First-principles data

- Cd2ZnSe3 (Cc): r2SCAN+rVV10 mass density 5.56 g cm⁻³, energy above the lowest-energy combination of other phases 5 meV per atom, cohesive energy (E_coh) 2.83 eV atom⁻¹
- hexagonal YbHg2 intermetallic (P6/mmm, #191): OFR2 mass density 13.47 g cm⁻³, D(EF) 0.78 per eV per atom
- monoclinic Y6Se2S (P2_1/c, #14): r²SCAN mass density 5.05 g cm⁻³, energy above the lowest-energy combination of other phases 80 meV per atom, cohesive energy (E_coh) 4.96 eV atom⁻¹, D(EF) 0.63 per eV per atom
- In3Te2 (R-3m): r²SCAN mass density 6.44 g cm⁻³, energy above the lowest-energy combination of other phases 39 meV per atom, cohesive energy (E_coh) 2.69 eV atom⁻¹, D(EF) 0.34 per eV per atom
- ScAsS (P21/m): r²SCAN mass density 4.62 g cm⁻³, energy above the lowest-energy combination of other phases 55 meV per atom, cohesive energy (E_coh) 4.80 eV atom⁻¹, D(EF) 0.01 per eV per atom
- monoclinic Mn5C2 (manganese carbide) (C2/c, #15): r²SCAN mass density 6.85 g cm⁻³, energy above the lowest-energy combination of other phases 79 meV per atom, cohesive energy (E_coh) 4.48 eV atom⁻¹, D(EF) 0.37 per eV per atom; vs experiment: density = 7.36 g/cm³ (X-ray)
- Ra2Y2O5 (Pbam): r²SCAN mass density 7.03 g cm⁻³, energy above the lowest-energy combination of other phases 32 meV per atom, cohesive energy (E_coh) 6.09 eV atom⁻¹
- hexagonal CaCuP (calcium copper phosphide) (P6_3/mmc, #194): r²SCAN mass density 4.08 g cm⁻³, energy above the lowest-energy combination of other phases -133 meV per atom, cohesive energy (E_coh) 4.13 eV atom⁻¹, D(EF) 0.04 per eV per atom
- Ag3BiSe4 (C2/m): r2SCAN+rVV10 mass density 7.76 g cm⁻³, energy above the lowest-energy combination of other phases 27 meV per atom, cohesive energy (E_coh) 3.05 eV atom⁻¹, D(EF) 0.37 per eV per atom
- monoclinic InTeS (P2_1/c, #14): r2SCAN+rVV10 mass density 5.50 g cm⁻³, energy above the lowest-energy combination of other phases 58 meV per atom, cohesive energy (E_coh) 3.24 eV atom⁻¹
- tetragonal Sr4Sn3O10 (strontium tin oxide) (I4/mmm, #139): r2SCAN+rVV10 mass density 6.11 g cm⁻³, energy above the lowest-energy combination of other phases 19 meV per atom, cohesive energy (E_coh) 5.35 eV atom⁻¹
- CoSb2O6 (P42/mnm): r2SCAN+U mass density 6.50 g cm⁻³, energy above the lowest-energy combination of other phases -136 meV per atom
- trigonal bismuth monotelluride (P-3m1, #164): r2SCAN+rVV10 mass density 8.00 g cm⁻³, energy above the lowest-energy combination of other phases 4 meV per atom, cohesive energy (E_coh) 2.75 eV atom⁻¹, D(EF) 0.02 per eV per atom; vs experiment: density = 8.23 g/cm³ (tsumoite)
- L21 Co2CrGa: r²SCAN mass density 8.71 g cm⁻³, energy above the lowest-energy combination of other phases 35 meV per atom, cohesive energy (E_coh) 4.00 eV atom⁻¹, D(EF) 0.50 per eV per atom
- MnNi6Ge (Fm-3m): r²SCAN mass density 8.99 g cm⁻³, energy above the lowest-energy combination of other phases 26 meV per atom, cohesive energy (E_coh) 4.56 eV atom⁻¹, D(EF) 0.53 per eV per atom
- inverse Heusler Mn2RuSi: r²SCAN mass density 8.14 g cm⁻³, energy above the lowest-energy combination of other phases 52 meV per atom, cohesive energy (E_coh) 4.72 eV atom⁻¹, D(EF) 0.37 per eV per atom
- Ti4CN3 (Pm-3m): r²SCAN mass density 5.30 g cm⁻³, energy above the lowest-energy combination of other phases 5 meV per atom, cohesive energy (E_coh) 6.82 eV atom⁻¹, D(EF) 0.36 per eV per atom
- Mg3ZnS4 (Pmn21): r²SCAN mass density 2.53 g cm⁻³, energy above the lowest-energy combination of other phases 26 meV per atom, cohesive energy (E_coh) 3.78 eV atom⁻¹
- cubic silicon disulfide (Fd-3m, #227): r²SCAN mass density 2.90 g cm⁻³, energy above the lowest-energy combination of other phases 167 meV per atom, cohesive energy (E_coh) 4.12 eV atom⁻¹; vs experiment: SiS2 (Ibam): cohesive energy = 4.21 eV per atom (heats of formation); SiS2 (orthorhombic, Ibam): density = 2.04 g/cm³
- hexagonal Y5Sn3 intermetallic (P6_3/mcm, #193): r²SCAN mass density 5.80 g cm⁻³, energy above the lowest-energy combination of other phases -84 meV per atom, cohesive energy (E_coh) 4.66 eV atom⁻¹, D(EF) 0.51 per eV per atom
- hexagonal gold cyanide (P6mm, #183): rev-vdW-DF2 mass density 7.27 g cm⁻³, energy above the lowest-energy combination of other phases 393 meV per atom; vs experiment: density = 7.2 g/cm³ (hexagonal, 298 K)
- tetragonal BiGa2Se4 (bismuth gallium selenide) (P4/nnc, #126): r2SCAN+rVV10 mass density 5.85 g cm⁻³, energy above the lowest-energy combination of other phases -29 meV per atom, cohesive energy (E_coh) 3.40 eV atom⁻¹
- orthorhombic NiIr2 intermetallic (Immm, #71): r²SCAN mass density 18.82 g cm⁻³, energy above the lowest-energy combination of other phases 7 meV per atom, cohesive energy (E_coh) 6.28 eV atom⁻¹, D(EF) 1.02 per eV per atom
- monoclinic Na4GaAl2Si3O12Br (Cc, #9): r²SCAN mass density 2.65 g cm⁻³, energy above the lowest-energy combination of other phases 0 meV per atom, cohesive energy (E_coh) 5.53 eV atom⁻¹